Simulation summary

Within r²SCAN+rVV10, an unsupported slab model of β-Ga2O3(001) built from 6 cation layers of the C2/m crystal (indexed on a 12.2 × 3.0 × 5.8 Å cell, 2×1 cell, with 1 × (O replaced by 2 Cl) on each face per 37 Å² cell) (remark: not checked against measurements) is found to have a surface stress along the 6.08 Å cell edge (tensile positive) of -0.24 N/m, a surface stress τ transverse to the 6.08 Å unit-cell edge (τ > 0 tensile) of -0.83 N/m and an absolute in-plane shear surface stress parallel to the 6.08 Å cell edge of 0.23 N/m.
Within DFT-r2SCAN, tungsten (space group Im-3m, #229) (under a constant hydrostatic pressure of 4 GPa, in tension along [100], other stresses relaxed, stress and strain counted from the hydrostatic state) is found to have a true stress at 15% elongation of 33.6 GPa, a true stress at 17.5% elongation of 33.1 GPa and a true stress at 20% elongation of 30.5 GPa.